## on Ru(10-15), the step SiHOC(CH3)(CHC(CH3)(O))(a) → acac(a) + SiH(a), acac: acetylacetonate
harmonic transition-state theory on r²SCAN+rVV10//rev-vdW-DF2 results
remark: the same calculation in rev-vdW-DF2 missed its lab check on barriers; a bond is so stretched that an adsorbate may be little more than its pieces; the saddle has no imaginary mode on a rigid slab; a lower path, on which other bonds change too, may exist; the barrier may be far too high, as the path may not begin at the reactant's lowest pose; the saddle is mainly another motion than the bond's breaking
log10 k_f(200 °C) in s⁻¹: -2.0
log10 k_f(300 °C) in s⁻¹: 0.7
log10 k_f(400 °C) in s⁻¹: 2.5

## the reaction ZrCl4* + Si* → ZrCl3* + SiCl* on Si-terminated ZrSi2(021) (axes c < a < b)
harmonic transition-state theory on optB88-vdW//rev-vdW-DF2 results
remark: the same calculation in rev-vdW-DF2 missed its lab check on barriers
lg(k_f/s⁻¹) at 200 °C, site-normalised, unit coverages: 5.2
lg(k_f/s⁻¹) at 300 °C, site-normalised, unit coverages: 6.5
lg(k_f/s⁻¹) at 400 °C, site-normalised, unit coverages: 7.4
log10 of the reverse reaction rate per site in s⁻¹ at unit coverages and 300 °C: 4.1

## elementary step CH2NH2* → CHNH2* + H* on Si-terminated MoSi2(10-11) (hexagonal phase)
harmonic transition-state theory on r²SCAN+rVV10//rev-vdW-DF2 results
remark: the same calculation in rev-vdW-DF2 missed its lab check on barriers; the surface itself rearranges
log10 k_f(200 °C) in s⁻¹: 5.2
log10 k_f(300 °C) in s⁻¹: 6.6
log10 k_f(400 °C) in s⁻¹: 7.5

## O-transfer step from adsorbed CCHCHCCHO to the Rh(211) surface, CCHCHCCHO* → CHCCHCHC* + O*
harmonic transition-state theory on optB88-vdW//rev-vdW-DF2 results
remark: the same calculation in rev-vdW-DF2 missed its lab check on barriers
log10 k_f(200 °C) in s⁻¹: 3.6
log10 k_f(300 °C) in s⁻¹: 5.2
log10 k_f(400 °C) in s⁻¹: 6.4
log10 of the reverse reaction rate per site in s⁻¹ at unit coverages and 300 °C: 2.6